First-principles data

GAM predicts that HfZrNi4B4 (Cmmm) has a V/N of 10.0 Å3/atom.
PET-OMat-S (machine-learned potential) gives Sn4CGe3 (P-4m2) (remark: metallic, and in good metals electrons carry most of the heat; the lattice part leaves out scattering by electrons, so may be too high) a directionally averaged lattice thermal conductivity κ_L at 300 K of 13.39 W/m·K, a lattice thermal conductivity κ_⊥ (normal to c) at 300 K of 14.53 W/m·K, a lattice thermal conductivity κ_L along c at 300 K of 11.12 W/m·K and an isotropic average of the lattice thermal conductivity tensor at 300 K in the absence of isotopic disorder of 14.35 W/m·K.
PBEsol on HSE06 bands+SOC gives AlN (P42/mnm) (+1.5% uniaxial strain along [110]) a μ_n (directional avg., T = 300 K) of 1081 cm²/(V s), a μ_e along the stress axis at 300 K of 1092 cm²/(V s), a mean electron mobility transverse to the applied stress at 300 K of 1076 cm²/(V s), a hole mobility μ_h at 300 K (averaged over directions) of 81.66 cm²/(V s), a μ_p (∥ stress, 300 K) of 61.23 cm²/(V s) and a mean hole mobility transverse to the applied stress at 300 K of 91.88 cm²/(V s). Measurements on unstrained AlN (P63mc) find an electron mobility of 426 cm²/(V s). Measurements on unstrained AlN (wurtzite, P63mc) find a hole mobility of 14 cm²/(V s) (highest value).
GGA-PBEsol predicts that LaAuZnAl2 (I-4m2) has a ρλ product along [001] of 11.94 10⁻¹⁶ Ω m².
TASK gives B2 ruthenium aluminide (uniaxial strain ∥ [001]: -3.6%) a mean density of states in a window of roughly ±0.2 eV centred on E_F of 0.681 states/eV per atom, a mean magnitude of the group velocity on the Fermi surface of 6.390 10⁵ m/s, an unscreened plasma energy averaged over polarisation directions of 8.418 eV, a Drude ħω_p (ab-plane component) of 8.336 eV, a Drude ħω_p (c-axis component) of 8.580 eV and a (ρλ)_avg over directions of 5.558 10⁻¹⁶ Ω m².
r²SCAN gives NaLiCuPS4 (I-4) a calculated VBM–CBM gap of 2.27 eV.
r²SCAN gives GaAlN2 (Cm) a V/N of 10.9 Å3/atom.
RS-DDH predicts that Mg4TaPN6 (Cm) has a calculated E_g^dir of 4.447 eV.